Ru(0001), with a quarter layer of O in hcp hollows (2×2), surface Ru atom (bonded to O and 9 Ru, and to Si of the adsorbate; 1.1 Å below the adsorbate-free surface's top heavy atom) beside the adsorbed product of the step Si2Cl6 → SiCl3* + SiCl3* (SiCl3 = trichlorosilyl), coverage 0.99 per nm² by RPBE ΔSCF on r2SCAN+rVV10 geometries (remark: its lab check passed, but had no case like this; the product may have lower forms) -> core-level Ru 3d5/2 binding energy (from the Fermi level, calibrated to one measured line) 280.02 eV, core-level Ru 3d5/2 binding-energy shift (relative to the substrate's own line) 0.03 eV
O vacancy in the near-interface region of SiO2 on strained Si0.5Ge0.5(001) (matched to Si), 0.9 Å into the Si0.5Ge0.5 from interface 1, total charge 0, reaction: Si-Si + H2O → Si-OH + H-Si by RPBE (remark: one path at one site in one model; the bonds that change differ from those named; the reactants have a lower arrangement; not checked against measurements) -> forward barrier 0.44 eV, reaction energy (final less initial state) -0.85 eV
monoclinic zirconium(IV) oxide, Zr-site Ir, total magnetization (μB): 0 for q = -1, 1 for q = -2 by DD-r2SCAN (remark: a lower electronic state was found; one charge is never the lowest (negative U); one vibration describes it poorly; the carrier changes its orbital on the way; from an extrapolated curve; such barriers missed their lab check, and real ones can be far lower) -> Marcus capture barrier (electron capture at charge -1) 0.18 eV
titanium trialuminide (TiAl3) (space group I4/mmm), tI8 D0₂₂, stretched along [100] under uniaxial stress by DFT-r2SCAN -> transverse strain (along [010], at 1% tensile strain) -0.4 %, transverse strain (along [010], at 2.5% tensile strain) -1.0 %, transverse strain (along [010], at 5% tensile strain) -2.0 %, transverse strain (along [010], at 7.5% tensile strain) -3.0 %, transverse strain (along [010], at 10% tensile strain) -4.0 %, transverse strain (along [010], at 12.5% tensile strain) -5.8 %
NiCl adsorbed on Ni-terminated δ-Ni2Si(100) (axes b < a < c) precovered with 11.5 H per nm², 1.05 nm² cell by r2SCAN+rVV10//rev-vdW-DF2 (remark: the same calculation in rev-vdW-DF2 missed its lab check on clean surfaces) -> formation energy (against Ni(s), HCl(g) and H2(g)) -1.15 eV, change in adsorption energy from the clean surface (positive if weaker) 0.30 eV
layered hexagonal AlN alloyed with Zn and Sn (12.5% and 12.5% of the cation sublattice, respectively), flat layers imposed, zero external stress, random alloy modelled by one Al36Zn6Sn6N48 SQS by DFT (LDA) (remark: not checked against measurements) -> energy relative to the wurtzite phase 247.6 meV per formula unit
m-hafnium(IV) oxide, Hf-site La paired with Cu in an interstitial position, charge +1, spin 1/2, about C1 symmetry, nucleus: O with 1 Cu at 1.91 Å, 2 Hf at 2.06 to 2.17 Å and 1 La at 2.34 Å, 1.91 Å from the atom with the most spin by r2SCAN on HSE06 geometries (remark: in a test radical the isotropic part was over 25% off the all-electron value) -> isotropic ¹⁷O hyperfine coupling a -42.3 MHz, axial ¹⁷O hyperfine coupling b (A∥ = a + 2b) -17.7 MHz
an extra Mn atom in amorphous Si2N2O, charge 0, mean over cells' lowest sites by DFT-r2SCAN (remark: this method missed its lab check; a learned potential made the glass; the guest binds to a flaw of the glass in some cells) -> distance from Mn to its nearest atom 1.95 Å
cubic zinc monosulfide, S-site B by DFT-HSE06 (remark: this charge state isn't settled) -> distance from the B atom to its nearest neighbour, Zn (charge -2) 2.01 Å, displacement of the B atom from the lattice site (charge -2) 0.06 Å
luzonite Ga3AlAs4 (space group P-43m), Fe on Al's site, an ordered alloy by DD-RSH-CAM (remark: less sure for a partly filled d or f shell; this method missed its lab check) -> transition level above valence band (0/-1) 0.52 eV, transition level below conduction band (0/-1) 1.37 eV
Be-substituted wurtzite MgO (8 Be replacing Mg, 16 formula units), single quasi-random supercell, zero stress by HSE06 on r2SCAN+rVV10 geometries (remark: not checked against measurements; the rock-salt cell is probably only metastable; the rock-salt cell is far from its ideal form; the wurtzite cell's phonons weren't tested) -> energy relative to the rock-salt phase -61.9 meV per formula unit
gaseous Hf(NMe2)3(OSiH3), name: tris(dimethylamido)(siloxo)hafnium by binary-encounter-Bethe (BEB) theory on G0W0 levels//ωB97X-D3(BJ) (remark: not checked against measurements) -> total electron-impact ionization cross section at 70 eV 36.9 Å², total electron-impact ionization cross section at 100 eV 35.8 Å², total electron-impact ionization cross section at 200 eV 28.3 Å², total electron-impact ionization cross section at 500 eV 16.5 Å², total electron-impact ionization cross section at 1000 eV 10.0 Å²
Mg3CdTe4 (space group P-43m), Cd-site Cr, alloy with ordered site occupancies by DFT-HSE06 -> distance from the Cr atom to its nearest neighbour, Te (charge 0) 2.75 Å, displacement of the Cr atom from the lattice site (charge 0) 0.02 Å, distance from the Cr atom to its nearest neighbour, Te (charge -1) 2.79 Å, displacement of the Cr atom from the lattice site (charge -1) 0.03 Å
amorphous SiO2 with 4.1 OH groups/nm², surface O atom (bonded to H and Si, and to Hf of the adsorbate; donating an H bond to O; 0.4 Å below the adsorbate-free surface's top heavy atom) beside intact adsorbed Hf(OiPr)4, adsorption density 0.34 nm⁻² by r2SCAN on r2SCAN+rVV10 geometries (remark: one small patch, and a learned potential made the glass; the surface is metastable, as it has a lower form; at best metastable, as a reacted form is lower) -> Bader charge of O (ground state) -1.49 e, Bader charge of O (with the core hole, counting its charge) -0.93 e
non-crystalline Ga2O3, O atom (neighbours Ga at 1.83 Å (which has 4 O), Ga at 1.85 Å (5 O), Ga at 1.89 Å (5 O)), defect-free, melt-quenched sample 7, broadened by 1 eV, energy scale aligned to the experimental peak of ZnO by r2SCAN with half a core hole (remark: not checked against measurements; a learned potential made the glass) -> peak cross-section of the O K-edge absorption (1st of 4 peaks) 0.76 Mb, peak cross-section of the O K-edge absorption (2nd of 4 peaks) 1.09 Mb, peak cross-section of the O K-edge absorption (3rd of 4 peaks) 0.80 Mb, peak cross-section of the O K-edge absorption (4th of 4 peaks) 0.65 Mb
gaseous SnHBr2, name: dibromohydridotin by binary-encounter-Bethe (BEB) theory on G0W0 levels//ωB97X-D3(BJ) (remark: this method missed its lab check) -> peak total electron-impact ionization cross section 13.4 Å²
clean (110) surface of tungsten, band of the antisymmetric W-O stretch of O bonded to Mo and three W (one mode per cell) at the reacting site after the step MoO2Cl* → MoO2* + Cl* (earlier: MoO2Cl2 dissociates at its bond to Cl), simulation cell of 1.1 nm² by r2SCAN+rVV10 (remark: such values missed their lab check in r2SCAN+rVV10; other bonds also changed, which the equation doesn't show; the product may have lower forms) -> harmonic wavenumber 339 cm-1
amorphous In-Zn oxide (In:Zn = 1:1), O atom (of a hydroxyl; neighbours In at 2.08 Å (which has 5 O), In at 2.32 Å (6 O), In at 2.39 Å (6 O); H at 1.013 Å; 1.01 Å from the defect) at interstitial H (charge +1; as a hydroxyl; nearest metals Zn at 2.5 Å, In at 2.6 Å, In at 2.6 Å, In at 2.7 Å and In at 3.1 Å) by r2SCAN ΔSCF (remark: a learned potential made the glass; includes a lasting rearrangement of the glass; without the cell's charged background, about 0.2 eV higher per unit of positive charge) -> core-level O 1s binding-energy shift (relative to its element's mean in the defect-free film) 1.31 eV
amorphous In-Ga mixed oxide with a molar In-to-Ga ratio of 1:2, Ga atom (bonded to 4 O; 3.52 Å from the defect) at interstitial H (charge -1; as a hydroxyl; nearest metals Ga at 2.5 Å, In at 2.7 Å, Ga at 3.1 Å, In at 3.2 Å and Ga at 3.2 Å) by DFT-r2SCAN (remark: not checked against measurements; a learned potential made the glass; the structure isn't a minimum in HSE06; metals trap two of the electrons, and in HSE06 such forms are almost never as stable as charge +1; includes a lasting rearrangement of the glass; without the cell's charged background, about 0.2 eV higher per unit of positive charge; with the core hole its sign may differ) -> initial-state Ga 1s binding-energy shift (relative to its element's mean in the defect-free film) -0.04 eV, initial-state Ga 1s binding-energy shift (relative to the same atom without the defect) 0.15 eV
bare (0001) surface of α-Al2O3, ligand transfer O* + PCl3 → O-PCl2* + Cl*, which hands Cl to a top Al atom (originally bonded to 3 O), cell area 1.37 nm² by r2SCAN+rVV10 (remark: other bonds change too) -> zero-point correction to the reaction energy (from the separated reactants to the product) 0.03 eV
SiH3N(CH3)2 adsorbed on Si-terminated TaSi2(10-12) precovered with 7.9 Cl per nm², A = 1.53 nm² by rev-vdW-DF2 (remark: the surface itself rearranges; the layer rearranges into a higher form than its reference, and a lower one may exist; an adsorbed state may be short-lived; it may split as it lands; the layer has a lower arrangement that the search missed; may include a further rebuilding of the surface) -> net Bader charge on the adsorbate -0.56 e, work function change on adsorption -0.43 eV, highest harmonic wavenumber of the adsorbate 3090 cm-1
free-standing α-PbO2-type (Pbcn) GeO2(001) slab with 6 cation layers, indices based on a 4.3 × 5.3 × 4.8 Å unit cell, 2×1 supercell, coverage of 2 H2O per 46 Å² on each side by r2SCAN+rVV10 (remark: not checked against measurements) -> mean cation Bader charge in cation layer 1 (counted from the surface, mean of both faces) 2.52 e, mean cation Bader charge in cation layer 2 (counted from the surface, mean of both faces) 2.58 e, mean cation Bader charge in cation layer 3 (counted from the surface, mean of both faces) 2.58 e
non-crystalline In2O3, In atom (bonded to 5 O; 2.94 Å from the defect) at interstitial H (charge -1; as a hydroxyl; nearest metals In at 2.6 Å, In at 2.7 Å, In at 2.7 Å, In at 2.9 Å and In at 2.9 Å) by LAK on r2SCAN geometries (remark: such values missed their lab check, which had only other elements; a learned potential made the glass; metals trap two of the electrons, and in HSE06 such forms are almost never as stable as charge +1; includes a lasting rearrangement of the glass) -> quadrupole coupling C_Q of ¹¹⁵In -150 MHz
amorphous In-Zn mixed oxide with a molar In-to-Zn ratio of 2:1, In atom (with a share of the trapped electrons; neighbours O at 2.15, 2.25, 2.31 and 2.31 Å; nearest metal In at 2.77 Å; 2.65 Å from the defect) at interstitial H (charge -1; as a hydroxyl; nearest metals In at 2.5 Å, Zn at 2.5 Å, In at 2.6 Å, In at 2.7 Å and In at 3.0 Å) by DFT-r2SCAN (remark: such values missed their lab check, which had only other elements; a learned potential made the glass; it may ionize in a larger cell; metals trap two of the electrons, and in HSE06 such forms are almost never as stable as charge +1; the sign means little, as η is near 1) -> quadrupole coupling C_Q of ¹¹⁵In 218 MHz, field-gradient asymmetry η 0.97
Ge(100)-2×1 fully covered by Cl-Ge-Ge-Cl dimers, one impact of a neutral 50 eV Ar atom, 0° incidence, targeted 0.1 Å from the center of the widest gap between the uppermost atoms, passing 0.09 Å from Ge at −2.6 Å and 1.91 Å from Ge at −4.0 Å relative to the top, 0 K slab by r2SCAN molecular dynamics (remark: one trajectory, not a mean) -> closest approach of the projectile to any Cl atom 2.76 Å, closest approach of the projectile to any Ge atom 1.34 Å, greatest recoil energy of any of the slab's Ge atoms 35.53 eV, greatest recoil energy of any of the slab's Cl atoms 0.23 eV
ZnF2(110) with one added ZnF2 unit, ligand transfer F* + AlCl(CH3)2 → Cl* + AlF(CH3)2, which hands Cl to the added Zn atom (originally bonded to 5 F), cell area 1.65 nm² by rev-vdW-DF2//r2SCAN+rVV10 (remark: r2SCAN+rVV10 missed its lab check on barriers; a higher saddle may lie on the way) -> activation barrier (from the adsorbed state) 0.28 eV, transition-state energy (relative to the separated reactants) -1.87 eV, reverse barrier (from the adsorbed products) 0.41 eV
C vacancy with added 3 H near the interface of nitrided SiO2 on the polar faces of 4H-SiC, depth 3.8 Å into 4H-SiC measured from interface 1, the (0001) Si face of 4H-SiC facing nitrided SiO2 by DFT-HSE06 (remark: one site in one model) -> net spin moment (charge state +2) 1 μB, largest Hirshfeld spin of one atom, on Si (charge state +2) 0.25 μB
InAl3P4 (space group P-43m), interstitial Ru, an ordered alloy by G0W0 from r2SCAN + r2SCAN relaxation energies (remark: a lower state may be missing; less sure for a partly filled d or f shell; the host's gap may be too narrow; not converged with the cell's size; not checked against measurements) -> transition level above valence band (+2/+1) 0.94 eV
4H-carborundum (space group P63mc), Si-site Na, 4H phase, silicon k position, net charge -3 on the defect by HSE06 (partly with r2SCAN force constants) + T-matrix (remark: not checked against measurements; the defect's scattering is probably a little low; a charged defect's resonance can depend on the cell's size; from a small supercell, whose images affect the defect strongly) -> lowest resonant phonon-scattering frequency (sharp or broad, from the scattering phase shifts) 6.1 THz
AlCl3* + CuI* → AlCl3I* + Cu* on Al/Cu-terminated θ-CuAl2(101) by rev-vdW-DF2 (remark: this method missed its lab check; only an estimate, as no saddle converged; further bonds break past the saddle) -> activation barrier from the separately adsorbed reactants 0.78 eV
Ru2Al3 (space group I4/mmm), manganese impurity atoms dissolved, rich limits from the elemental reference phases or the onset of spontaneous vacancy formation, neglecting secondary compound phases by PBEsol on r2SCAN geometries (remark: the same calculation in r2SCAN missed its lab check; this route is in doubt) -> equilibrium activation energy of diffusion by Ru vacancies, from its most stable site (Ru-rich) 6.58 eV, equilibrium activation energy of diffusion by Al vacancies, from its most stable site (Ru-rich) 2.87 eV, equilibrium activation energy of diffusion by Ru vacancies, from its most stable site (Al-rich) 3.94 eV, equilibrium activation energy of diffusion by Al vacancies, from its most stable site (Al-rich) 5.82 eV
entrance-channel complex of the protolysis VCl4(g) + (CH3)3CNH2(g) → V((CH3)3CNH)Cl3(g) + HCl(g), spin multiplicity 2 by PBE0-D3(BJ)//ωB97X-D3(BJ) (remark: not checked against measurements) -> enthalpy at 298 K relative to the separated reactants -71.2 kJ/mol